{"formula": "Ca1 N4 Sc1 Zr2", "sg": "Imma", "xc": "DFT-r2SCAN", "resistivity times mean free path along worst axis [×10⁻¹⁶ Ω m²]": 19.9}
{"formula": "TiCu5In2", "sg": "P4/mmm", "xc": "DFT-r2SCAN", "resistivity times mean free path along worst axis [×10⁻¹⁶ Ω m²]": 23.7}
{"formula": "LaWGe3", "sg": "P63/mmc", "xc": "DFT-r2SCAN", "resistivity times mean free path along worst axis [×10⁻¹⁶ Ω m²]": 62.3}
{"formula": "Mg2NiRh", "sg": "P4/mmm", "xc": "DFT-r2SCAN", "resistivity times mean free path along worst axis [×10⁻¹⁶ Ω m²]": 16.0}
{"formula": "Al3 Ga1 Mn4", "sg": "Pmmm", "xc": "DFT-r2SCAN", "resistivity times mean free path along worst axis [×10⁻¹⁶ Ω m²]": 29.6}
{"formula": "Hf6 Ir1 Rh5", "sg": "Immm", "xc": "DFT-r2SCAN", "resistivity times mean free path along worst axis [×10⁻¹⁶ Ω m²]": 13.5}
{"formula": "In2 Ir1 La4", "sg": "C2/m", "xc": "DFT-r2SCAN", "resistivity times mean free path along worst axis [×10⁻¹⁶ Ω m²]": 27.1}
{"formula": "Bi1 Mg5 Sb2", "sg": "Immm", "xc": "r²SCAN+rVV10", "resistivity times mean free path along worst axis [×10⁻¹⁶ Ω m²]": 47.1}
{"formula": "Y3 Zn2", "sg": "P4/mmm", "xc": "DFT-r2SCAN", "resistivity times mean free path along worst axis [×10⁻¹⁶ Ω m²]": 45.2}
{"formula": "Ga2 Pt9 Zr1", "sg": "P4/mmm", "xc": "DFT-r2SCAN", "resistivity times mean free path along worst axis [×10⁻¹⁶ Ω m²]": 17.5}
{"formula": "In3 Ni1", "sg": "Cmcm", "xc": "DFT-r2SCAN", "resistivity times mean free path along worst axis [×10⁻¹⁶ Ω m²]": 18.8}
{"formula": "Pd1 Ru5 Zr6", "sg": "Immm", "xc": "DFT-r2SCAN", "resistivity times mean free path along worst axis [×10⁻¹⁶ Ω m²]": 17.5}
{"formula": "In3 Mg2 Sr3", "sg": "Immm", "xc": "DFT-r2SCAN", "resistivity times mean free path along worst axis [×10⁻¹⁶ Ω m²]": 41.8}
{"formula": "O6 Sb1 Sc1 Yb2", "sg": "P21/c", "xc": "DFT-r2SCAN", "resistivity times mean free path along worst axis [×10⁻¹⁶ Ω m²]": 248}
{"formula": "Mo3 Ta4 W1", "sg": "Pmmm", "xc": "DFT-r2SCAN", "resistivity times mean free path along worst axis [×10⁻¹⁶ Ω m²]": 8.29}
{"formula": "Fe1 Te2 Ti6", "sg": "P-62m", "xc": "DFT-r2SCAN", "resistivity times mean free path along worst axis [×10⁻¹⁶ Ω m²]": 59.9, "spin polarisation of current [%]": 22}
{"formula": "As1 H1 Pd2 Sr1", "sg": "Cmcm", "xc": "DFT-r2SCAN", "resistivity times mean free path along worst axis [×10⁻¹⁶ Ω m²]": 36.3}
{"formula": "In3GaBi2", "sg": "Pmc21", "xc": "r²SCAN+rVV10", "resistivity times mean free path along worst axis [×10⁻¹⁶ Ω m²]": 21.0}
{"formula": "C1 La6 Te5", "sg": "C2/m", "xc": "r²SCAN+rVV10", "resistivity times mean free path along worst axis [×10⁻¹⁶ Ω m²]": 26.3}
{"formula": "Ba2Ir2In3Sn", "sg": "Cm", "xc": "DFT-r2SCAN", "resistivity times mean free path along worst axis [×10⁻¹⁶ Ω m²]": 35.5}
{"formula": "Ga5 Hf1 Pt1", "sg": "P4/mmm", "xc": "DFT-r2SCAN", "resistivity times mean free path along worst axis [×10⁻¹⁶ Ω m²]": 20.1}
{"formula": "Ga3 Pd1 Sc3", "sg": "C2/m", "xc": "DFT-r2SCAN", "resistivity times mean free path along worst axis [×10⁻¹⁶ Ω m²]": 46.6}
{"formula": "Y2ZrRh2", "sg": "Immm", "xc": "DFT-r2SCAN", "resistivity times mean free path along worst axis [×10⁻¹⁶ Ω m²]": 28.7}
{"formula": "Cu2 F6 Ge1", "sg": "P42/mnm", "xc": "DFT-r2SCAN", "resistivity times mean free path along worst axis [×10⁻¹⁶ Ω m²]": 493}
{"formula": "La1 Mg1 Y3", "sg": "C2/m", "xc": "DFT-r2SCAN", "resistivity times mean free path along worst axis [×10⁻¹⁶ Ω m²]": 92.2}
{"formula": "Ca3 Ga6 Pd5", "sg": "Pmmn", "xc": "DFT-r2SCAN", "resistivity times mean free path along worst axis [×10⁻¹⁶ Ω m²]": 29.6}
{"formula": "Al17 Mo4", "sg": "C2/c", "xc": "DFT-r2SCAN", "resistivity times mean free path along worst axis [×10⁻¹⁶ Ω m²]": 69.6}
{"formula": "Al3 Hf1 Ni1 Rh2 Zr2", "sg": "Amm2", "xc": "DFT-r2SCAN", "resistivity times mean free path along worst axis [×10⁻¹⁶ Ω m²]": 50.1}
{"formula": "Ti2CoPdCu2Al2", "sg": "P-4m2", "xc": "DFT-r2SCAN", "resistivity times mean free path along worst axis [×10⁻¹⁶ Ω m²]": 30.2}
{"formula": "In2 La1 Pd1 Pt1", "sg": "P4/nmm", "xc": "DFT-r2SCAN", "resistivity times mean free path along worst axis [×10⁻¹⁶ Ω m²]": 33.7}
{"formula": "Au1 Mg3 Pt1", "sg": "Fmmm", "xc": "DFT-r2SCAN", "resistivity times mean free path along worst axis [×10⁻¹⁶ Ω m²]": 14.2}
{"formula": "Cu6 Ir1 Zn10", "sg": "P-31m", "xc": "DFT-r2SCAN", "resistivity times mean free path along worst axis [×10⁻¹⁶ Ω m²]": 13.4}